First-principles data

| Compound | Symmetry | Theory | Electron effective mass [m0] |
|---|---|---|---|
| MgPTe3 | C2/m, #12 | r2SCAN+rVV10 | 0.45 |
| HfSnS4 | C2/m | r2SCAN+rVV10 | 0.44 |
| Ba2HBr2F | P-4m2 | r2SCAN+rVV10 | 0.56 |
| Sn2Pd2ScYLi2 | P-4m2, #115 | r²SCAN | 0.53 |
| CuAcCa2S4 | Cmcm, #63 | r²SCAN | 0.52 |
| ZnVF6 | P-1 | r2SCAN+U | 14.00 |
| tetragonal perovskite SrCsCl3 | - | r2SCAN+rVV10 | 0.42 |
| BiGeSbO6 | P-31c, #163 | r²SCAN | 0.44 |
| TiPbO3 | C2/c, #15 | r²SCAN | 2.00 |
| C14H17NO3S | P21, #4 | r2SCAN+rVV10 | 5.30 |
| KScS4 | P4/nbm | r²SCAN | 0.86 |
| RhK2O2F | P-3m1, #164 | r²SCAN | 6.90 |
| LiAcCd2O4 | Cmcm | r²SCAN | 0.28 |
| Pb2TlNaBr6 | R3, #146 | r2SCAN+rVV10 | 0.99 |
| C14H9N3O3 | P21, #4 | r2SCAN+rVV10 | 11.00 |
| C8H11N3O4 | P21, #4 | r2SCAN+rVV10 | 5.10 |
| GaLiRb2Cl6 | P-3m1, #164 | r2SCAN+rVV10 | 0.77 |
| CoCsSbCl6 | P312, #149 | r2SCAN+U+rVV10 | 29.00 |
| C4H7N3O4S | P21/c, #14 | r2SCAN+rVV10 | 6.10 |
| ZrAg2Rb2Se3S | P1, #1 | r2SCAN+rVV10 | 0.42 |
| BiNa2RbF6 | R3, #146 | r²SCAN | 0.95 |
| MnCu2RbCl8 | P-1, #2 | r2SCAN+U+rVV10 | 4.30 |
| C9H16O5S | P21, #4 | r2SCAN+rVV10 | 2.00 |
| AuCsS | Cmcm, #63 | r2SCAN+rVV10 | 0.55 |